Al₃Nb [I4/mmm, #139], D0₂₂, [001] uniaxial compression, all other stress components zero / GGA-PBEsol / true compressive stress at 12% compression 33.1 GPa / true compressive stress at 14% compression 34.1 GPa / true compressive stress at 15% compression 33.7 GPa / true compressive stress at 16% compression 32.8 GPa
Rh [Fm-3m], in compression along [110], other stresses relaxed / RPBE (remark: past the first instability in r2SCAN) / true compressive stress at 18.5% compression 110.2 GPa / true compressive stress at 19% compression 108.5 GPa / true compressive stress at 20% compression 114.8 GPa / true compressive stress at 22% compression 139.2 GPa
Al₂Pt [Fm-3m, #225], CaF2-type, [100] compression, all other stresses relaxed to zero / GGA-PBEsol (remark: past the first instability in r2SCAN) / true compressive stress at 24% compression 62.8 GPa / true compressive stress at 26% compression 76.0 GPa / true compressive stress at 28% compression 91.2 GPa / true compressive stress at 30% compression 108.0 GPa